Task: estimate the DFT (r2SCAN) result for the (11-20) surface of CoAgCu2 (space group R3m) (6.5 Å film).
Answer: average DOS within approximately ±0.2 eV of the Fermi level 0.404 states/eV per atom, spin polarization around the Fermi energy -28.81 % and max. atomic spin moment m_s 2.077 μ_B

Q: What does DFT (PBEsol) give for trigonal In2Cu3 (space group P-3m1, #164)?
A: The average DOS within approximately ±0.2 eV of the Fermi level is 0.243 states/eV per atom.

Q: What does DFT (PBEsol) give for SrRhNiSb2 (space group P4/nmm)?
A: The average DOS within approximately ±0.2 eV of the Fermi level is 0.720 states/eV per atom.

Q: What does DFT (PBEsol) give for the (101) surface of WGe2 (space group I4/mmm) (6.1 Å film)?
A: The average DOS within approximately ±0.2 eV of the Fermi level is 0.648 states/eV per atom.

Task: estimate the BLYP result for LaFeIrSi2 (space group I-4m2).
Answer: average DOS within approximately ±0.2 eV of the Fermi level 0.540 states/eV per atom

Q: What does vdW-DF2 give for the (110) surface of Ni4Zn (space group I4/m) (11.7 Å film)?
A: The average DOS within approximately ±0.2 eV of the Fermi level is 1.331 states/eV per atom, the spin polarization around the Fermi energy is -62.30 % and the max. atomic spin moment m_s is 0.536 μ_B.

Task: estimate the r2SCAN+SOC result for a (11-20) slab of rhombohedral ScYSe2 (space group R3m, #160) (9.6 Å thin film).
Answer: average DOS within approximately ±0.2 eV of the Fermi level 0.589 states/eV per atom

Q: What does MS-PBEl give for the (010) surface of Ga3NAsSb (space group Imm2) (5.9 Å film) (remark: doubtful: the k-mesh, or the interpolation on it, may be too coarse)?
A: The average DOS within approximately ±0.2 eV of the Fermi level is 0.165 states/eV per atom.

Q: What does hybrid DFT (HSE06) give for a (010) film of Mg2PtAg3O6 (about 14 Å thick ({11-20} on the underlying hexagonal axes), with Sr for the outermost Mg)?
A: The average DOS within approximately ±0.2 eV of the Fermi level is 0.366 states/eV per atom.

Q: What does DFT (LDA) give for a (110) slab of tetragonal Pt2YBa (space group P4/mmm, #123) (5.0 Å thin film) (remark: doubtful)?
A: The average DOS within approximately ±0.2 eV of the Fermi level is 0.499 states/eV per atom.

Q: What does DFT (r2SCAN) give for a (11-20) slab of trigonal MoWTa2C4 (space group P3m1, #156) (5.9 Å thin film)?
A: The average DOS within approximately ±0.2 eV of the Fermi level is 0.595 states/eV per atom.

Task: estimate the mBEEF result for the (110) surface of PdCd (space group P4/mmm) (8.5 Å film).
Answer: average DOS within approximately ±0.2 eV of the Fermi level 0.444 states/eV per atom

Task: estimate the MS0 result for MgTiTa (space group P4/nmm).
Answer: average DOS within approximately ±0.2 eV of the Fermi level 0.858 states/eV per atom

Q: What does N12 give for the (001) surface of Al2VO5 (space group Cmcm) (14.3 Å film)?
A: The average DOS within approximately ±0.2 eV of the Fermi level is 0.199 states/eV per atom, the spin polarization around the Fermi energy is 100 % and the max. atomic spin moment m_s is 1.037 μ_B.

Task: estimate the DFT (LDA) result for a sheet of monoclinic TaHfSe2Te2 (space group P2/m, #10) (thickness of 2 layers).
Answer: average DOS within approximately ±0.2 eV of the Fermi level 0.476 states/eV per atom

Q: What does r2SCAN+SOC give for tetragonal Ru2MoTi3 (space group P4/mmm, #123)?
A: The average DOS within approximately ±0.2 eV of the Fermi level is 0.658 states/eV per atom.

Task: estimate the DFT (PBEsol) result for Ti3PdNi2 (space group P4/mmm).
Answer: average DOS within approximately ±0.2 eV of the Fermi level 1.295 states/eV per atom, Voigt–Reuss–Hill shear modulus 38.59 GPa, E_Hill 107.6 GPa, stiffness matrix element C11 193.5 GPa, stiffness matrix element C12 136.8 GPa and stiffness matrix element C13 171.1 GPa

Task: estimate the DFT (PBEsol) result for a (11-20) slab of rhombohedral NiPtBa2 (space group R3m, #160) (8.6 Å thin film).
Answer: average DOS within approximately ±0.2 eV of the Fermi level 0.958 states/eV per atom, spin polarization around the Fermi energy -7.65 % and max. atomic spin moment m_s 0.143 μ_B

Task: estimate the DFT (PBEsol) result for a (001) film of Au2Sr3Ge2 (ca. 14 Å thick, in the ordered crystal's own setting, outermost Sr sites occupied by Na).
Answer: average DOS within approximately ±0.2 eV of the Fermi level 0.612 states/eV per atom

Q: What does DFT (r2SCAN) give for a (100) slab of tetragonal Rh3YP (space group I4mm, #107) (3.9 Å thin film)?
A: The average DOS within approximately ±0.2 eV of the Fermi level is 0.500 states/eV per atom.

Task: estimate the DFT (LDA) result for a (100) slab of monoclinic Cu8Au2Si (space group C2/m, #12) (12.7 Å thin film).
Answer: average DOS within approximately ±0.2 eV of the Fermi level 0.278 states/eV per atom

Q: What does vdW-DF3-opt1 give for the (101) surface of Ti3WCo2 (space group P4/mmm) (11.5 Å film)?
A: The average DOS within approximately ±0.2 eV of the Fermi level is 1.107 states/eV per atom.

Q: What does hybrid DFT (HSE06) give for Ti2NiAs (space group P21/m)?
A: The average DOS within approximately ±0.2 eV of the Fermi level is 0.487 states/eV per atom.

Task: estimate the DFT (PBEsol) result for orthorhombic SrBa2Ge6 (space group Immm, #71).
Answer: average DOS within approximately ±0.2 eV of the Fermi level 0.324 states/eV per atom, Voigt–Reuss–Hill shear modulus 13.46 GPa, E_Hill 35.92 GPa, Poisson's ratio from the Hill-averaged bulk and shear moduli 0.334, speed of sound (longitudinal, polycrystalline) 3.274 km/s and v_t (polycrystal) 1.635 km/s